According to DFT (PBE), TaNbPN (space group No. 1) (remark: doubtful: it includes the strain energy of another functional's geometry) has a ΔE_mix vs. Imm2 TaNbP2 and Imm2 TaNbN2 of 332.8 meV per atom.